Calculated properties

| crystal | space group | case | functional | remark | result | lab value |
|---|---|---|---|---|---|---|
| Zr4CdAlC2 | P-6m2 | Zn substituting for Al, under -0.75% of biaxial strain in the (0001) plane, 1 in 4 | PET-OMAD-S (machine-learned potential) | - | substitution energy 0.57 eV | - |
| Bi2 Ge1 Se1 Te3 | R3m | free-standing 2D crystal, layer number N = 1 | PET-MAD-S 1.6 (machine-learned potential) | doubtful: it includes the strain energy of another functional's geometry | ΔE$_f$ -0.24 eV atom⁻¹ | - |
| zinc-blende HgTe | - | - | DFT-PBE | - | unit-cell parameter a 6.665 angstrom; crystal density 7.363 g/cm3; mean nearest-neighbour distance 2.886 angstrom; average distance from Te to its 4 nearest neighbors 2.886 angstrom | a = 6.46 Å (sphalerite, 298 K), density 8.09 g/cm³ (cubic) |
| cubic CuSe$_2$(001) surface | - | 12.1 Å thick layer | DFT-PBEsol | - | work function 5.00 eV | - |
| Ga3Al2P4As | Imm2 | neutral Al-on-P antisite (next to 3 Al and 1 Ga), 30-atom cell, from the pure elements | MACE-MPA-0+D3(BJ) (machine-learned potential) | - | energy of formation 2.98 eV | - |
| wurtzite AlN(10-10) surface | P6$_3$mc | 10.8 Å thick layer | DFT-PBEsol | - | mean nearest-neighbour distance 1.840 angstrom; film thickness measured between the outermost atomic centers 8.899 angstrom; smallest interatomic separation 1.768 angstrom | - |
| As4 Ga3 In2 P1 | I-4m2 | - | DFT-PBEsol | - | unit-cell parameter a 4.093 angstrom; lattice parameter c 29.00 angstrom; crystal density 5.261 g/cm3; mean nearest-neighbour distance 2.487 angstrom; smallest interatomic separation 2.463 angstrom | - |
| ZnTiAs2S8 | C2 | sheet, 2 layers | DFT (LDA) | - | E$_{vac}$ − E$_{VBM}$ 6.07 eV | - |